Computed values

At the r2SCAN+U level, lead iron fluoride (PbFeF₇) (space group #15) shows an E_form of -2.29 eV/atom. According to r2SCAN+rVV10, LiGa2IBr6 (space group C2) has an E_form of -1.02 eV/atom. At the DFT-r2SCAN level, intermetallic Sc₃Co₂ZnIn₃ (space group #174) shows an E_form of -0.38 eV/atom. At the r2SCAN+U level, NaSrTiOsO₆ (space group #12) shows an E_form of -2.49 eV/atom. According to r2SCAN+rVV10, KFe2S3 (space group Cmcm) has an E_form of -0.90 eV/atom. At the DFT-r2SCAN level, beryllium aluminum fluoride (Be₂AlF₇) (space group #148) shows an E_form of -3.64 eV/atom. According to DFT-r2SCAN, hafnium titanium boride (HfTi₂B₄) (space group #71) has an E_form of -0.96 eV/atom. According to DFT-PBE, thallium cadmium iodide (TlCdI₃) (space group #62) has an E_form of -0.61 eV/atom. At the r2SCAN+U level, actinium vanadium oxide (AcVO₄) (space group #141) shows an E_form of -3.22 eV/atom. According to r2SCAN+U, Mo₉O₂₁(PO₄) (space group #1) has an E_form of -1.98 eV/atom. According to DFT-r2SCAN, intermetallic Ni₆ZnSn (space group #225) has an E_form of -0.10 eV/atom. According to r2SCAN+rVV10, Rb2Tl2In (space group P1) has an E_form of -0.18 eV/atom. According to DFT-r2SCAN, LaCrSiN (space group #129) has an E_form of -0.92 eV/atom. According to r2SCAN+rVV10, Na₂ZnGeSe₄ (space group #82) has an E_form of -0.85 eV/atom. At the r2SCAN+U level, Co3V2O7(OH)2 (space group P-3m1) shows an E_form of -1.73 eV/atom. At the DFT-r2SCAN level, intermetallic LaPd₆Al (space group #139) shows an E_form of -0.70 eV/atom. At the DFT-r2SCAN level, intermetallic TbAg₃Cd₃ (space group #42) shows an E_form of -0.20 eV/atom. According to HSEsol, MgPo (space group #186) has an E_form of -0.75 eV/atom. At the r2SCAN+rVV10 level, strontium nickel oxide (SrNi₃O₆) (space group #8) shows an E_form of -1.54 eV/atom. At the DFT-r2SCAN level, sodium cobalt manganese oxide (Na₂CoMnO₄) (space group #10) shows an E_form of -1.78 eV/atom. At the DFT-r2SCAN level, calcium cadmium fluoride (CaCdF₄) (space group #123) shows an E_form of -3.37 eV/atom. At the r2SCAN+U level, bismuth iron oxide (BiFeO₃) (space group #54) shows an E_form of -1.52 eV/atom. According to DFT-r2SCAN, rhombohedral NdAlO₃ has an E_form of -3.60 eV/atom. Experiment gives NdAlO3 (R-3c) a formation enthalpy of -1794.1 kJ/mol (perovskite, 298 K). According to r2SCAN+U+rVV10, Cr2VO3(OH)3 (space group Cm) has an E_form of -1.93 eV/atom. According to r2SCAN+rVV10, potassium copper oxide (KCu₃O₂) (space group #164) has an E_form of -0.75 eV/atom. At the r2SCAN+U+rVV10 level, cesium cobalt chloride (Cs₂CoCl₆) (space group #139) shows an E_form of -1.38 eV/atom. At the PBE0 level, sodium thallium indium fluoride (NaTl₂InF₆) (space group #225) shows an E_form of -2.42 eV/atom. According to DFT-r2SCAN, Mg2TiPt3 (space group P4/mmm) has an E_form of -0.94 eV/atom. According to r2SCANh, vanadium oxide (V₂O₃) (space group #73) has an E_form of -2.84 eV/atom. Experiment gives V2O3 (R-3c) a formation enthalpy of -1219 kJ/mol (298 K). At the r2SCAN+rVV10 level, cesium rubidium chromium chloride (CsRbCr₂Cl₆) (space group #4) shows an E_form of -1.84 eV/atom. At the DFT-HSE06 level, magnesium niobium nitride (Mg₂NbN₃) (space group #12) shows an E_form of -1.09 eV/atom. At the r2SCAN+rVV10 level, BeP₂O₄F₄ (space group #122) shows an E_form of -2.74 eV/atom.